DFT results

According to DFT-r2SCAN, La6Y5ScO18 (space group P2_1/c) has a magnetic moment of 0.00 μB/atom. At the r2SCAN+rVV10 level, Dy5S7 (space group C2/m) shows an average volume per atom of 22.4 Å³ per atom. According to DFT-r2SCAN, potassium chromium trifluoride (KCrF3) (space group Pnma) has a ρ_calc of 3.39 g/cm³ and an atomisation energy per atom of 4.27 eV atom⁻¹. According to DFT-r2SCAN, beryllium arsenide (Be3As2) (space group P-4m2) has a ρ_calc of 4.00 g/cm³ and an atomisation energy per atom of 3.59 eV atom⁻¹.